Computed values

SnLa$_2$As$_4$ in P-4m2, tetragonal was studied in r2SCAN+rVV10, where its ⟨V$_{Bader}$⟩(La) equals 22.0 Å³, its ⟨V$_{Bader}$⟩(Sn) equals 27.7 Å³ and its ⟨V$_{Bader}$⟩(As) equals 27.7 Å³.

Within r2SCAN, LaGeSi in Imma, orthorhombic is found to have a single-crystal elastic constant C44 of 18.1 GPa, a single-crystal elastic constant C55 of 36.5 GPa and a single-crystal elastic constant C66 of 37.5 GPa.

Within r2SCAN+rVV10, GaAlCl$_4$ (gallium(I) tetrachloroaluminate) in Pnna, orthorhombic is found to have a ⟨V$_{Bader}$⟩(Ga) of 23.3 Å³, a ⟨V$_{Bader}$⟩(Al) of 4.5 Å³ and a ⟨V$_{Bader}$⟩(Cl) of 32.1 Å³.

In$_2$CaSe$_4$ in Cccm, orthorhombic was studied in r2SCAN+rVV10, where its energy spacing of the two uppermost valence bands equals 0.00 eV.

Within r2SCAN, ZnPd$_2$Hf in P4/mmm, tetragonal is found to have a Fermi-level DOS including spin-orbit effects of 0.55 per eV per atom.

Within r2SCAN shifted to the HSE06 gap, ZnInGaO4 in Cmcm is found to have an index of refraction along a at a wavelength of 589 nm of 1.95, a refractive index n$_b$ at 589 nm of 1.99 and a refractive index along the c axis at 589 nm of 1.98.

Within r2SCAN, Ti4Mn3Ru in P4/mmm is found to have an interband part of Im ε(ω) at a photon energy of 3 eV of 22 and an interband part of Im ε(ω) at a photon energy of 5 eV of 12.

Within r2SCAN, GePN$_3$ in P2$_1$, monoclinic is found to have an energy spacing of the two uppermost valence bands of 0.00 eV.